{"compound": "Li2AgHF2", "space_group": "P-3m1", "system": "-2.25% biaxial strain parallel to (0001)", "method": "DFT (PBE)", "density of electronic states g(E) within roughly 0.2 eV on either side of the Fermi level [states/eV per atom]": 0.065}
{"compound": "lead arsenide (PbAs)", "space_group": "P-6m2", "method": "DFT (PBEsol)", "density of electronic states g(E) within roughly 0.2 eV on either side of the Fermi level [states/eV per atom]": 0.593, "average band velocity magnitude at EF [10⁵ m/s]": 9.359}
{"compound": "zirconium titanium nitride (ZrTi2N3)", "space_group": "P-3m1", "system": "+3% biaxial strain parallel to (10-10)", "method": "DFT (PBEsol)", "density of electronic states g(E) within roughly 0.2 eV on either side of the Fermi level [states/eV per atom]": 0.393, "energy relative to the unstrained structure [meV atom⁻¹]": 29.82, "average in-plane stress (tensile positive) [GPa]": 15.15}
{"compound": "intermetallic Ca3In2", "space_group": "P4/mbm", "system": "lattice fixed to that of Ca3Hg2", "method": "DFT (PBE)", "remark": "doubtful", "density of electronic states g(E) within roughly 0.2 eV on either side of the Fermi level [states/eV per atom]": 0.872}
{"compound": "Pb5Si2C3", "space_group": "Cm", "method": "DFT (PBEsol)", "remark": "doubtful", "density of electronic states g(E) within roughly 0.2 eV on either side of the Fermi level [states/eV per atom]": 0.352}
{"compound": "LaPd5", "space_group": "P6/mmm", "method": "DFT-LDA", "remark": "doubtful: the average over energy may be far from the value at the Fermi level itself, and can even change the other way", "density of electronic states g(E) within roughly 0.2 eV on either side of the Fermi level [states/eV per atom]": 0.804}
{"compound": "cadmium tin oxide (CdSnO2)", "space_group": "P4/nmm", "system": "3 GPa", "method": "SCAN", "density of electronic states g(E) within roughly 0.2 eV on either side of the Fermi level [states/eV per atom]": 0.170}
{"compound": "intermetallic CoAgAl2", "space_group": "P4mm", "method": "r2SCAN meta-GGA", "density of electronic states g(E) within roughly 0.2 eV on either side of the Fermi level [states/eV per atom]": 0.342, "average band velocity magnitude at EF [10⁵ m/s]": 5.306, "DOS spin polarization near EF [%]": -13.21, "maximum spin magnetic moment on a single atom [Bohr magnetons]": 1.149}
{"compound": "CaGa2", "space_group": "R-3m", "system": "on the lattice of CaSi2", "method": "DFT (PBE)", "density of electronic states g(E) within roughly 0.2 eV on either side of the Fermi level [states/eV per atom]": 0.717, "average band velocity magnitude at EF [10⁵ m/s]": 5.597}
{"compound": "IrO2", "space_group": "P42/mnm", "method": "DFT (PBEsol)", "density of electronic states g(E) within roughly 0.2 eV on either side of the Fermi level [states/eV per atom]": 0.466}
{"compound": "Hf2ZrTaSi4", "space_group": "Pmmm", "system": "at 12 GPa", "method": "r2SCAN meta-GGA", "density of electronic states g(E) within roughly 0.2 eV on either side of the Fermi level [states/eV per atom]": 0.448}
{"compound": "ordered Sn0.375Si0.125Ge0.5", "space_group": "R3", "system": "+1% biaxial strain parallel to (0001)", "method": "DFT (PBEsol)", "density of electronic states g(E) within roughly 0.2 eV on either side of the Fermi level [states/eV per atom]": 0.341, "energy relative to the unstrained structure [meV atom⁻¹]": 1.173, "average in-plane stress (tensile positive) [GPa]": 0.785}
{"compound": "C7Sn", "space_group": "Cm", "method": "vdW-DF-cx", "density of electronic states g(E) within roughly 0.2 eV on either side of the Fermi level [states/eV per atom]": 0.215}
{"compound": "Sc2Hf3C4N", "space_group": "R3m", "method": "DFT (PBEsol)", "density of electronic states g(E) within roughly 0.2 eV on either side of the Fermi level [states/eV per atom]": 0.265}
{"compound": "GaVS2Se2", "space_group": "P-4m2", "system": "-4.5% biaxial strain in the (001) plane", "method": "vdW-DF-cx", "density of electronic states g(E) within roughly 0.2 eV on either side of the Fermi level [states/eV per atom]": 0.471, "DOS spin polarization near EF [%]": 57.99, "maximum spin magnetic moment on a single atom [Bohr magnetons]": 1.014}
{"compound": "NbN", "space_group": "Fm-3m", "system": "at 5 GPa", "method": "rev-vdW-DF2", "remark": "doubtful", "density of electronic states g(E) within roughly 0.2 eV on either side of the Fermi level [states/eV per atom]": 0.448}
{"compound": "titanium vanadium silicide (TiVSi2)", "space_group": "Immm", "system": "+3% uniaxial deformation along [001]", "method": "r2SCAN meta-GGA", "density of electronic states g(E) within roughly 0.2 eV on either side of the Fermi level [states/eV per atom]": 0.568, "average band velocity magnitude at EF [10⁵ m/s]": 4.521}
{"compound": "Ga2NP", "space_group": "P3m1", "system": "lattice fixed to that of Al2NP", "method": "DFT (PBE)", "density of electronic states g(E) within roughly 0.2 eV on either side of the Fermi level [states/eV per atom]": 0.076}
{"compound": "FeCoNi", "space_group": "P3m1", "system": "+1.5% biaxial strain in the (0001) plane, other dimensions held", "method": "DFT-LDA", "density of electronic states g(E) within roughly 0.2 eV on either side of the Fermi level [states/eV per atom]": 1.304, "average band velocity magnitude at EF [10⁵ m/s]": 2.312, "DOS spin polarization near EF [%]": -71.82, "maximum spin magnetic moment on a single atom [Bohr magnetons]": 2.527}
{"compound": "barium calcium rhenium sulfide (Ba2CaReS6)", "space_group": "I4/m", "system": "-1% uniaxial deformation along [001]", "method": "rev-vdW-DF2", "density of electronic states g(E) within roughly 0.2 eV on either side of the Fermi level [states/eV per atom]": 0.492}
{"compound": "intermetallic TaNiGa2", "space_group": "I4/mmm", "method": "DFT (PBEsol)", "density of electronic states g(E) within roughly 0.2 eV on either side of the Fermi level [states/eV per atom]": 1.158, "average band velocity magnitude at EF [10⁵ m/s]": 2.256}
{"compound": "intermetallic Zr3Ag", "space_group": "Pm-3m", "system": "-1.5% biaxial strain in (001), no Poisson relaxation", "method": "DFT (PBE)", "density of electronic states g(E) within roughly 0.2 eV on either side of the Fermi level [states/eV per atom]": 1.255, "average band velocity magnitude at EF [10⁵ m/s]": 2.988}
{"compound": "D022 tantalum trialuminide", "method": "SCAN", "density of electronic states g(E) within roughly 0.2 eV on either side of the Fermi level [states/eV per atom]": 0.146}
{"compound": "beta-MnO2", "space_group": "P42/mnm", "method": "DFT (PBE)", "remark": "not the ground state; doubtful", "density of electronic states g(E) within roughly 0.2 eV on either side of the Fermi level [states/eV per atom]": 0.143, "DOS spin polarization near EF [%]": 91.00}